First-principles data

| Compound | Functional | Remark | Result |
|---|---|---|---|
| a-ZrO$_2$–largely disordered PtY interface, interfacial oxygen 2 nm⁻² | r²SCAN | a learned potential made the glass | metal work function after separation from the dielectric 3.458 eV; unrelaxed interfacial separation energy per unit area 4.187 J m⁻² |
| P63mc ZnO(10-10) on Fm-3m HfO2(111) | r2SCAN+rVV10 | - | work of separation per unit area 1.39 J m⁻²; shortest distance across the interface 1.93 angstrom; interface dipole Δ -0.30 eV |